Simulation summary

We ran DFT (r2SCAN) on the 12 O atoms (those within 4 Å of the defect) at interstitial H (charge -1; as H on metal; nearest metals Ga at 1.6 Å, Ga at 2.5 Å, Ga at 2.5 Å, In at 2.9 Å and Ga at 3.2 Å) in amorphous ternary oxide containing indium and gallium in a mole ratio of 1 to 1 (remark: not checked against measurements; a learned potential made the glass; usually not the lowest form at this charge; without the cell's charged background, about 0.2 eV higher per unit of positive charge) and found that its average initial-state O 1s BE shift vs. the same atoms in the defect-free cell is 0.01 eV.
When the gas-phase dissociative ionization e⁻ + GaEtCl2 → GaCl2 + C2H5⁺ + 2 e⁻ is calculated with B2GP-PLYP-D3(BJ)//ωB97X-D3(BJ) (remark: not checked against measurements), the 0 K thermochemical threshold energy is 11.10 eV.
We ran r²SCAN+rVV10 on ferroelectric t-BaTiO3(001) (P4mm) between (001)-oriented platinum plates with no voltage across them (9 cation planes thick, ending in BaO, fcc Pt strained to fit the film, abrupt single-domain model, at the interface that the polarization points away from) (remark: not checked against measurements) and found that its distance between the film's outermost cation plane and the first electrode plane is 2.68 Å, its buckling of the first electrode layer is 0.44 Å, its area-normalized Bader charge of the adjacent half-electrode is 0.03 e/nm², its mean Bader charge q_Bader of the film's outermost O is -1.17 e and its maximum O–cation rumpling at the film's termination (positive for O outward) is 0.38 Å.
When the gas-phase dissociation MgH(OEt) → Mg(OEt) + H is calculated with B2GP-PLYP-D3(BJ)//ωB97X-D3(BJ) (remark: not checked against measurements), the BDE at 0 K is 2.86 eV.
We ran RPBE//rev-vdW-DF2 on the reaction CH3CHCH2* → CH3CCH2* + H* on Mo(110) and found that its barrier height from the adsorbed reactant to the transition state is 0.53 eV and its apparent activation barrier, referenced to the gas-phase reactant is -0.19 eV.
We ran ωB97M(2)//PBE0-D3(BJ) on the gas-phase reaction TeMe(SiH3) → TeMe + SiH3 (remark: spin-orbit coupling is treated only roughly) and found that its bond-breaking enthalpy at 298 K is 259.7 kJ/mol.
When the band of the Hf-O stretch of O bonded to Ge and Hf (mixed with the Ge-O stretch of O bonded to Ge and Hf; one mode per cell) at the reacting site after the step O-H* + HfCl4 → O-HfCl3* + HCl on OH/H-terminated Ge(100)-(2×1) (one of each per dimer, all OH on the same side of the dimer row) (cell covering 1.3 square nanometres) is calculated with r²SCAN+rVV10 (remark: the product may have lower forms), the harmonic normal-mode frequency is 789 1/cm and the harmonic vibrational frequency upon H-to-D isotopic substitution is 803 1/cm.
We ran r²SCAN with a full core hole on an O atom (neighbours Ga at 1.87 Å (which has 5 O), Zn at 1.97 Å (3 O), Zn at 2.04 Å (4 O), In at 2.40 Å (6 O); 2.4 Å from the defect) at an O vacancy (charge 0; the missing O was bonded to 1 Ga and 3 Zn; nearest metals Zn at 1.5 Å, Zn at 1.6 Å, Zn at 1.6 Å, Ga at 2.7 Å and In at 3.5 Å) in amorphous indium gallium zinc oxide with an atomic ratio of In:Ga:Zn = 1:2:1 (remark: such values missed their lab check; a learned potential made the glass) and found that its oxygen K-edge absorption threshold shift ΔE relative to the same atom in the absence of the defect is 0.07 eV and its change in oxygen K-edge X-ray absorption centroid energy from that of the same atom without the defect is -0.37 eV.